Ni substituting for Al at the coincidence interface of Al3Sc(111) with O-terminated α-quartz SiO2(0001), one solute atom per 0.87 nm², matched at 3:4 surface cells, rotated by 30°, SiO2 strained by 1.7% and 1.7% | DFT-PBEsol (remark: not checked against measurements; an idealized interface, with no sites tried inside the SiO2; the partner has distorted; a lower structure may exist; the solute relaxes over 1 Å off that site) | impurity segregation energy at the most favourable site with respect to a substitutional lattice site in bulk Al$_3$Sc (negative = exothermic) -1.03 eV
titanium substituting for scandium at the coincidence interface of Al$_3$Sc(111) with N-terminated wurtzite-type AlN(000-1), one solute atom per 1.16 nm², matched at 4:13 surface cells, rotated by 13.9°, AlN strained by 3.2% and 3.2% | DFT-PBEsol (remark: not checked against measurements; an idealized interface, with no sites tried inside the AlN) | impurity segregation energy at the most favourable site with respect to a substitutional lattice site in bulk Al$_3$Sc (negative = exothermic) 0.03 eV
Co at the Al site in the (111)-oriented Al$_3$Sc/TiN coincidence-lattice interface with N-terminated TiN, one solute atom per 0.87 nm², matched at 1:4 surface cells, rotated by 0°, TiN strained by -3.4% and -3.4% | DFT (r2SCAN) (remark: not checked against measurements; an idealized interface, with no sites tried inside the TiN) | impurity segregation energy at the most favourable site with respect to a substitutional lattice site in bulk Al$_3$Sc (negative = exothermic) -0.02 eV